Simulation summary

Within DFT-r2SCAN, ZnRuY$_{2}$ (Fm$\bar{3}$m) is found to have a position of the reflectivity dip of 410 nm and a reflectivity at the dip wavelength of 40 %. Within DFT-r2SCAN, Ga$_{5}$AgSe$_{8}$ (C2) is found to have a m$_{e}$* of 0.19 mₑ. ZrUBaS$_{6}$ (P$\bar{3}$1c) was studied in r2SCAN+rVV10, where its volume per atom equals 28.1 Å3/atom. GaIn$_{5}$Mg$_{4}$ (P$\bar{1}$) was studied in DFT-r2SCAN, where its ρ × λ (worst axis) equals 12.4 ×10⁻¹⁶ Ω m².